Simulation summary

BEEF-vdW on rev-vdW-DF2 geometries predicts that an ordered monolayer of the sulfonic acid C18H38O3S (R-SO3H → RSO3* + H*, R = octadecyl, H* on a surface anion) on bare tetragonal SrTiO3(001), TiO2-ended (remark: not checked against measurements; a small difference, which magnifies errors) has a reaction energy per added molecule (on going from 2.20 to 3.30 per nm², negative if favourable) of -3.7 eV and a reaction energy per added molecule (on going from 3.30 to 4.95 per nm², negative if favourable) of -1.0 eV.